Calculated properties

With DFT (r2SCAN), we obtain for orthorhombic Y12Co5Sn (Immm) a dNN(Co–Co) of 2.16 angstrom, a shortest Y–Co distance of 2.75 angstrom and a shortest Y–Sn distance of 3.41 angstrom.